Simulation summary

formula, space group, theory, result
NiPd3Te2, #72, DFT-r2SCAN, imaginary part of the interband dielectric function at 3 eV 10; imaginary part of the interband dielectric function at 5 eV 6.4
MoPd2Au, R-3m, DFT-r2SCAN, imaginary part of the interband dielectric function at 0.5 eV 66; imaginary part of the interband dielectric function at 0.75 eV 61; imaginary part of the interband dielectric function at 1 eV 47; imaginary part of the interband dielectric function at 1.25 eV 35; imaginary part of the interband dielectric function at 1.5 eV 26; imaginary part of the interband dielectric function at 2 eV 23
Dy4Sb3, #220, r2SCAN+rVV10, imaginary part of the interband dielectric function at 0.5 eV 83; imaginary part of the interband dielectric function at 0.75 eV 14; imaginary part of the interband dielectric function at 1 eV 12; imaginary part of the interband dielectric function at 1.25 eV 17; imaginary part of the interband dielectric function at 1.5 eV 14; imaginary part of the interband dielectric function at 2 eV 10
Ca7Sb3N2, #65, DFT-r2SCAN, imaginary part of the interband dielectric function at 3 eV 7.8; imaginary part of the interband dielectric function at 5 eV 9.3
LaAgAl2Si, #107, DFT-r2SCAN, imaginary part of the interband dielectric function at 0.5 eV 89; imaginary part of the interband dielectric function at 0.75 eV 39; imaginary part of the interband dielectric function at 1 eV 34; imaginary part of the interband dielectric function at 1.25 eV 31; imaginary part of the interband dielectric function at 1.5 eV 24; imaginary part of the interband dielectric function at 2 eV 21
NiSbAs, #10, DFT-r2SCAN, imaginary part of the interband dielectric function at 3 eV 21; imaginary part of the interband dielectric function at 5 eV 7.2
TiPtP, #189, DFT-r2SCAN, imaginary part of the interband dielectric function at 3 eV 14; imaginary part of the interband dielectric function at 5 eV 10
La2Au2Sb, P4/mbm, r2SCAN+rVV10, imaginary part of the interband dielectric function at 3 eV 11; imaginary part of the interband dielectric function at 5 eV 6.8
Sc5TiPd6, #71, DFT-r2SCAN, imaginary part of the interband dielectric function at 0.5 eV 40; imaginary part of the interband dielectric function at 0.75 eV 19; imaginary part of the interband dielectric function at 1 eV 21; imaginary part of the interband dielectric function at 1.25 eV 16; imaginary part of the interband dielectric function at 1.5 eV 11; imaginary part of the interband dielectric function at 2 eV 5.8
La3Cu9Zn2, #71, DFT-r2SCAN, imaginary part of the interband dielectric function at 3 eV 10; imaginary part of the interband dielectric function at 5 eV 6.5
La6NiOs2Br3, #12, r2SCAN+rVV10, imaginary part of the interband dielectric function at 0.5 eV 22; imaginary part of the interband dielectric function at 0.75 eV 22; imaginary part of the interband dielectric function at 1 eV 12; imaginary part of the interband dielectric function at 1.25 eV 6.2; imaginary part of the interband dielectric function at 1.5 eV 7.8; imaginary part of the interband dielectric function at 2 eV 9.2
Rh2AuBe3, #123, DFT-r2SCAN, imaginary part of the interband dielectric function at 0.5 eV 25; imaginary part of the interband dielectric function at 0.75 eV 46; imaginary part of the interband dielectric function at 1 eV 38; imaginary part of the interband dielectric function at 1.25 eV 21; imaginary part of the interband dielectric function at 1.5 eV 16; imaginary part of the interband dielectric function at 2 eV 18
Ba4Ag2Zn, #139, DFT-r2SCAN, imaginary part of the interband dielectric function at 0.5 eV 44; imaginary part of the interband dielectric function at 0.75 eV 34; imaginary part of the interband dielectric function at 1 eV 15; imaginary part of the interband dielectric function at 1.25 eV 12; imaginary part of the interband dielectric function at 1.5 eV 9.4; imaginary part of the interband dielectric function at 2 eV 4.9
Hf3Zr2Sn, Cmmm, DFT-r2SCAN, imaginary part of the interband dielectric function at 3 eV 17; imaginary part of the interband dielectric function at 5 eV 9.6
YCu2S3, C2/m, DFT-r2SCAN, imaginary part of the interband dielectric function at 3 eV 4.3; imaginary part of the interband dielectric function at 5 eV 6.5
V2CrPtN, #123, DFT-r2SCAN, imaginary part of the interband dielectric function at 0.5 eV 41; imaginary part of the interband dielectric function at 0.75 eV 40; imaginary part of the interband dielectric function at 1 eV 32; imaginary part of the interband dielectric function at 1.25 eV 31; imaginary part of the interband dielectric function at 1.5 eV 32; imaginary part of the interband dielectric function at 2 eV 25
HfMnB4, P6/mmm, DFT-r2SCAN, imaginary part of the interband dielectric function at 3 eV 11; imaginary part of the interband dielectric function at 5 eV 10
Mg2InAl, I4/mmm, DFT-r2SCAN, imaginary part of the interband dielectric function at 3 eV 7.2; imaginary part of the interband dielectric function at 5 eV 1.2
Y3PtIn3Sn2, P-62m, DFT-r2SCAN, imaginary part of the interband dielectric function at 3 eV 18; imaginary part of the interband dielectric function at 5 eV 7.1
ZrAuZn2, Cmcm, DFT-r2SCAN, imaginary part of the interband dielectric function at 0.5 eV 40; imaginary part of the interband dielectric function at 0.75 eV 33; imaginary part of the interband dielectric function at 1 eV 35; imaginary part of the interband dielectric function at 1.25 eV 30; imaginary part of the interband dielectric function at 1.5 eV 25; imaginary part of the interband dielectric function at 2 eV 24
Pt3Au2In8, #65, DFT-r2SCAN, imaginary part of the interband dielectric function at 3 eV 11; imaginary part of the interband dielectric function at 5 eV 5.2
CaAg2As2, I4/mmm, DFT-r2SCAN, imaginary part of the interband dielectric function at 0.5 eV 43; imaginary part of the interband dielectric function at 0.75 eV 19; imaginary part of the interband dielectric function at 1 eV 14; imaginary part of the interband dielectric function at 1.25 eV 15; imaginary part of the interband dielectric function at 1.5 eV 14; imaginary part of the interband dielectric function at 2 eV 13
Tm4Ni13C4, #65, DFT-r2SCAN, imaginary part of the interband dielectric function at 3 eV 12; imaginary part of the interband dielectric function at 5 eV 7.1
Ti3CoN, #63, DFT-r2SCAN, imaginary part of the interband dielectric function at 3 eV 17; imaginary part of the interband dielectric function at 5 eV 8.7